An In atom (neighbours O at 2.06, 2.12, 2.12, 2.13 and 2.21 Å; H at 2.14 Å; nearest metal Zn at 3.03 Å; 2.14 Å from the defect) at an O vacancy holding two H (charge +1; as two H on metals; the missing O was bonded to 2 In and 2 Zn; nearest metals In at 2.0 Å, In at 2.2 Å, Zn at 2.2 Å, Zn at 2.3 Å and Ga at 3.4 Å) in underdense amorphous InGaZnO<sub>4</sub> of density 5.24 g/cm³ was studied in HSE06 on r2SCAN geometries (remark: a learned potential made the glass; this form is never the stable one in HSE06), where its s-channel spin population in the atom's projector augmented-wave sphere equals -0.002 electrons, its α minus β p-electron population in the atom's PAW sphere equals -0.002 electrons and its local d spin magnetization in the PAW sphere equals 0.000 electrons.